Calculated properties

GeO2 glass, reaction Ge-O + HBr → Ge-Br + H-O of one molecule with one Ge-O bond, at one 1.74 Å bond picked for a low product, with the attacked Ge bonded to 4 O, and the leaving O to 2 Ge at an angle of 136° to the bond | r2SCAN on r2SCAN+rVV10 geometries (remark: barely checked against measurements; a learned potential made the glass; probably about 0.2 eV too low, to judge by coupled cluster on molecules; the attacked bond doesn't fully break) | ETS (vs. free gas + empty glass) 0.40 eV | activation energy relative to the molecule's lowest-energy state next to the bond 0.57 eV
BSG (Si30B8O72, B:Si = 4:15), reaction Si-O + HCl → Si-Cl + H-O of one molecule with one Si-O bond, lowest found in a search over such bonds | r2SCAN on r2SCAN+rVV10 geometries (remark: barely checked against measurements; the glass is a bond-switching model; probably about 0.2 eV too low, to judge by coupled cluster on molecules) | ETS (vs. free gas + empty glass) 1.01 eV
La2O3 glass, reaction La-O + H2 → La-H + H-O of one molecule with one La-O bond, at one 2.31 Å bond picked as typical, with the attacked La bonded to 5 O, and the leaving O to 4 La at angles of 98°, 103° and 124° to the bond | r2SCAN+rVV10 (remark: barely checked against measurements; a learned potential made the glass; other bonds change too; probably about 0.2 eV too low, to judge by coupled cluster on molecules; the search is unsure in glasses with a metal; the attacked bond doesn't fully break) | ETS (vs. free gas + empty glass) 0.78 eV | activation energy relative to the molecule's lowest-energy state next to the bond 0.20 eV
LaAlO3 glass, reaction La-O + H2 → La-H + H-O of one molecule with one La-O bond, at one 2.22 Å bond picked for a low product, with the attacked La bonded to 6 O, and the leaving O to 3 La at angles of 118° and 127° to the bond | r2SCAN on r2SCAN+rVV10 geometries (remark: barely checked against measurements; a learned potential made the glass; probably about 0.2 eV too low, to judge by coupled cluster on molecules; the search is unsure in glasses with a metal; the attacked bond doesn't fully break) | ETS (vs. free gas + empty glass) 0.66 eV | activation energy relative to the molecule's lowest-energy state next to the bond 0.49 eV
GeSe2 glass, reaction Se-Se + H2S → Se-SH + H-Se of one molecule with one Se-Se bond, lowest found in a search over such bonds | r2SCAN on r2SCAN+rVV10 geometries (remark: barely checked against measurements; a learned potential made the glass; probably about 0.2 eV too low, to judge by coupled cluster on molecules; a higher saddle may lie on the way) | ETS (vs. free gas + empty glass) 1.01 eV
α-cristobalite SiO2(101) with single silanols (one OH per surface Si) at 4.9 per nm², reaction O-W(NtBu)2(NMe2)* + OH → O-W(NtBu)2(OH)* + NMe2 (ligand's substitution by a radical; following O-H* + W(NtBu)2(NMe2)2 → O-W(NtBu)2(NMe2)* + HNMe2; the grafted W is bonded to one O of the surface), 1.63 nm² cell | ωB97M-V//r2SCAN+rVV10 (remark: not checked against measurements; depends on whether the radical takes a hydrogen bond) | transition state energy with respect to the isolated reactants -1.32 eV | ΔE‡_rev (adsorbed products) 0.28 eV
As2Se3 glass, reaction Se-Se + H2 → Se-H + H-Se of one molecule with one Se-Se bond, at one 2.37 Å bond picked as typical, with the attacked Se bonded to 1 Se and 1 As, and the leaving Se to 1 Se and 1 As at an angle of 101° to the bond | rev-vdW-DF2 on r2SCAN+rVV10 geometries (remark: barely checked against measurements; a learned potential made the glass; other bonds change too; probably about 0.2 eV too low, to judge by coupled cluster on molecules) | ETS (vs. free gas + empty glass) 1.50 eV | activation energy relative to the molecule's lowest-energy state next to the bond 1.45 eV
GeSe glass, reaction Ge-Se + NH3 → Ge-NH2 + H-Se of one molecule with one Ge-Se bond, at one 2.51 Å bond picked for a low product, with the attacked Ge bonded to 3 Se, and the leaving Se to 2 Ge at an angle of 101° to the bond | PBE0-D3(BJ) on r2SCAN+rVV10 geometries (remark: barely checked against measurements; a learned potential made the glass; probably about 0.2 eV too low, to judge by coupled cluster on molecules; the attacked bond doesn't fully break) | ETS (vs. free gas + empty glass) 1.58 eV | activation energy relative to the molecule's lowest-energy state next to the bond 1.36 eV
hydrogenated a-Si containing 10 atomic percent hydrogen (represented by H12Si108), reaction Si-Si + CH3OH → Si-OCH3 + H-Si of one molecule with one Si-Si bond, at one 2.47 Å bond picked for a low transition state, with the attacked Si bonded to 4 Si, and the leaving Si to 4 Si at angles of 102°, 104° and 135° to the bond | r2SCAN on r2SCAN+rVV10 geometries (remark: barely checked against measurements; a learned potential made the glass; other bonds change too; some cells of the glass have a lower form; probably about 0.2 eV too low, to judge by coupled cluster on molecules; the highest of 3 saddles) | ETS (vs. free gas + empty glass) 0.93 eV
OSG network (SiCOH) of composition Si30C10O55H30 with a third as many CH3 groups as silicon atoms, reaction Si-O + CH3OH → Si-OCH3 + H-O of one molecule with one Si-O bond, at one 1.62 Å bond picked for a low transition state, with the attacked Si bonded to 4 O, and the leaving O to 2 Si at an angle of 122° to the bond | rev-vdW-DF2 on r2SCAN+rVV10 geometries (remark: barely checked against measurements; the glass is a bond-switching model; probably about 0.2 eV too low, to judge by coupled cluster on molecules; a higher saddle may lie on the way) | ETS (vs. free gas + empty glass) 0.54 eV | activation energy relative to the molecule's lowest-energy state next to the bond 1.12 eV
Si0.5Ge0.5(100)-(2×1) surface, each dimer atom capped by one Cl, etch step (*Si)SiCl3 + Cl(g) → *Si• + SiCl4(g) (Cl• breaking the last Si-Si back bond; once the site has reacted with 2 Cl2), at a site where one Si atom starts bonded to Cl at 2.05, Cl at 2.06, Cl at 2.06, Si at 2.46 Å, 1.22 nm² cell | r2SCAN+rVV10 (remark: this method missed its lab check on barriers; includes the strain of a crowded layer; one random arrangement of the alloy; semilocal DFT tends to lower or remove radicals' barriers; without the halogen atom's spin-orbit coupling) | TS energy relative to separated reactants 0.02 eV
amorphous hydrogenated silicon-rich nitride (SiN:H) with 13 atomic percent hydrogen (simulation cell Si52N56H16), reaction Si-N + HCl → Si-Cl + H-N of one molecule with one Si-N bond, at one 1.76 Å bond picked for a low product, with the attacked Si bonded to 1 H, 2 N and 1 Si, and the leaving N to 3 Si at angles of 119° and 125° to the bond | r2SCAN on r2SCAN+rVV10 geometries (remark: barely checked against measurements; the glass is a bond-switching model; probably about 0.2 eV too low, to judge by coupled cluster on molecules; the highest of 2 saddles; leaves out any barrier to the bond's final parting; a higher saddle may lie on the way) | ETS (vs. free gas + empty glass) 0.88 eV | activation energy relative to the molecule's lowest-energy state next to the bond 0.95 eV
amorphous Ta3N5, reaction Ta-N + NH3 → Ta-NH2 + H-N of one molecule with one Ta-N bond, at one 2.06 Å bond picked as typical, with the attacked Ta bonded to 5 N, and the leaving N to 4 Ta at angles of 100°, 112° and 134° to the bond | r2SCAN on r2SCAN+rVV10 geometries (remark: barely checked against measurements; a learned potential made the glass; other bonds change too; probably about 0.2 eV too low, to judge by coupled cluster on molecules; the search is unsure in glasses with a metal; the attacked bond doesn't fully break) | ETS (vs. free gas + empty glass) 2.60 eV
Hf2Si2O5N2 glass, reaction Hf-O + HCl → Hf-Cl + H-O of one molecule with one Hf-O bond, lowest found in a search over such bonds | PBE0-D3(BJ) on r2SCAN+rVV10 geometries (remark: barely checked against measurements; a learned potential made the glass; probably about 0.2 eV too low, to judge by coupled cluster on molecules; the search is unsure in glasses with a metal; the molecule may have easier ways to react; the attacked bond doesn't fully break) | ETS (vs. free gas + empty glass) 0.21 eV
amorphous Zr2Al2O7, reaction Zr-O + HBr → Zr-Br + H-O of one molecule with one Zr-O bond, at one 2.19 Å bond picked as typical, with the attacked Zr bonded to 7 O, and the leaving O to 1 Al and 3 Zr at angles of 101°, 105° and 114° to the bond | r2SCAN+rVV10 (remark: barely checked against measurements; a learned potential made the glass; other bonds change too; probably about 0.2 eV too low, to judge by coupled cluster on molecules; the search is unsure in glasses with a metal; the highest of 2 saddles; the attacked bond doesn't fully break) | ETS (vs. free gas + empty glass) 4.27 eV | activation energy relative to the molecule's lowest-energy state next to the bond 0.25 eV
La2Si2O7 glass, reaction Si-O + HF → Si-F + H-O of one molecule with one Si-O bond, at one 1.61 Å bond picked as typical, with the attacked Si bonded to 4 O, and the leaving O to 1 Si and 3 La at angles of 94°, 96° and 145° to the bond | r2SCAN+rVV10 (remark: barely checked against measurements; a learned potential made the glass; other bonds change too; probably about 0.2 eV too low, to judge by coupled cluster on molecules; the search is unsure in glasses with a metal; the attacked bond doesn't fully break) | ETS (vs. free gas + empty glass) 0.57 eV